Simulation summary

Calculations on Pd [Fm-3m] (+1.5% biaxial strain in the (111) plane, other dimensions held) with optB86b-vdW yield a resistivity times mean free path, ρλ (in the basal plane) of 4.468 10⁻¹⁶ Ω m², a resistivity times mean free path, ρλ (along c) of 3.925 10⁻¹⁶ Ω m², an energy relative to the unstrained cell of 8.487 meV/atom and a mean in-plane stress, positive in tension of 5.715 GPa.
With GGA-PBEsol, we obtain for HfScS [P4/nmm, No. 129] a resistivity times mean free path, ρλ (in the basal plane) of 11.88 10⁻¹⁶ Ω m², a resistivity times mean free path, ρλ (along c) of 93.99 10⁻¹⁶ Ω m², a Poisson's ratio (Hill average) of 0.293, a longitudinal speed of sound in a polycrystal of 4.727 km/s, a transverse speed of sound in a polycrystal of 2.558 km/s and an elastic Debye temperature of 317.2 K.
Calculations on CuAuZr [P-6m2, No. 187] with r2SCAN meta-GGA yield a resistivity times mean free path, ρλ (in the basal plane) of 13.92 10⁻¹⁶ Ω m² and a resistivity times mean free path, ρλ (along c) of 8.520 10⁻¹⁶ Ω m².
Calculations on SnAg2Ba [R-3m, No. 166] with r2SCAN meta-GGA yield a resistivity times mean free path, ρλ (in the basal plane) of 18.66 10⁻¹⁶ Ω m² and a resistivity times mean free path, ρλ (along c) of 64.30 10⁻¹⁶ Ω m².
With GGA-PBEsol, we obtain for anti-CdI2-type Ti2O a resistivity times mean free path, ρλ (in the basal plane) of 21.76 10⁻¹⁶ Ω m² and a resistivity times mean free path, ρλ (along c) of 10.29 10⁻¹⁶ Ω m².
Calculations on Al3AuZr2 [R-3m, No. 166] with GGA-PBEsol yield a resistivity times mean free path, ρλ (in the basal plane) of 21.52 10⁻¹⁶ Ω m², a resistivity times mean free path, ρλ (along c) of 19.11 10⁻¹⁶ Ω m², a Poisson's ratio (Hill average) of 0.235, a longitudinal speed of sound in a polycrystal of 5.832 km/s, a transverse speed of sound in a polycrystal of 3.431 km/s and an elastic Debye temperature of 437.2 K.
With GGA-PBEsol, we obtain for AlCu2Sc3 [P4/mmm, No. 123] a resistivity times mean free path, ρλ (in the basal plane) of 11.94 10⁻¹⁶ Ω m², a resistivity times mean free path, ρλ (along c) of 18.73 10⁻¹⁶ Ω m², a Poisson's ratio (Hill average) of 0.284, a longitudinal speed of sound in a polycrystal of 5.758 km/s, a transverse speed of sound in a polycrystal of 3.164 km/s and an elastic Debye temperature of 405.7 K.
Calculations on LaPtAl3 [I4mm] with GGA-PBEsol yield a resistivity times mean free path, ρλ (in the basal plane) of 14.22 10⁻¹⁶ Ω m², a resistivity times mean free path, ρλ (along c) of 16.66 10⁻¹⁶ Ω m², a Poisson's ratio (Hill average) of 0.296, a longitudinal speed of sound in a polycrystal of 4.831 km/s, a transverse speed of sound in a polycrystal of 2.601 km/s and an elastic Debye temperature of 318.3 K.
Calculations on Pt2TaMgSr [I-4m2, No. 119] with GGA-PBEsol yield a resistivity times mean free path, ρλ (in the basal plane) of 14.79 10⁻¹⁶ Ω m², a resistivity times mean free path, ρλ (along c) of 15.55 10⁻¹⁶ Ω m², a Poisson's ratio (Hill average) of 0.392, a longitudinal speed of sound in a polycrystal of 3.645 km/s, a transverse speed of sound in a polycrystal of 1.535 km/s and an elastic Debye temperature of 186.9 K.
With GGA-PBEsol, we obtain for AgO [P42/mmc, No. 131] a resistivity times mean free path, ρλ (in the basal plane) of 20.93 10⁻¹⁶ Ω m² and a resistivity times mean free path, ρλ (along c) of 12.28 10⁻¹⁶ Ω m².
Calculations on AlZn2Cu [I-4m2, No. 119] with r2SCAN meta-GGA yield a resistivity times mean free path, ρλ (in the basal plane) of 7.218 10⁻¹⁶ Ω m² and a resistivity times mean free path, ρλ (along c) of 8.249 10⁻¹⁶ Ω m².
With r2SCAN meta-GGA, we obtain for AgAuPdY [I-4m2, No. 119] a resistivity times mean free path, ρλ (in the basal plane) of 13.40 10⁻¹⁶ Ω m² and a resistivity times mean free path, ρλ (along c) of 16.52 10⁻¹⁶ Ω m².
With r2SCAN meta-GGA, we obtain for InZrSeS [R3m, No. 160] a resistivity times mean free path, ρλ (in the basal plane) of 14.66 10⁻¹⁶ Ω m² and a resistivity times mean free path, ρλ (along c) of 72.67 10⁻¹⁶ Ω m².
Calculations on La2AsTe [R-3m] with SG4 yield a resistivity times mean free path, ρλ (in the basal plane) of 19.79 10⁻¹⁶ Ω m² and a resistivity times mean free path, ρλ (along c) of 27.61 10⁻¹⁶ Ω m².
With GGA-PBEsol, we obtain for AlAu2Pd2 [I4/mmm, No. 139] a resistivity times mean free path, ρλ (in the basal plane) of 10.79 10⁻¹⁶ Ω m², a resistivity times mean free path, ρλ (along c) of 12.18 10⁻¹⁶ Ω m², a Poisson's ratio (Hill average) of 0.403, a longitudinal speed of sound in a polycrystal of 4.050 km/s, a transverse speed of sound in a polycrystal of 1.633 km/s and an elastic Debye temperature of 222.0 K.
Calculations on AgCu [P-6m2, No. 187] with optB88-vdW yield a resistivity times mean free path, ρλ (in the basal plane) of 7.693 10⁻¹⁶ Ω m² and a resistivity times mean free path, ρλ (along c) of 8.437 10⁻¹⁶ Ω m².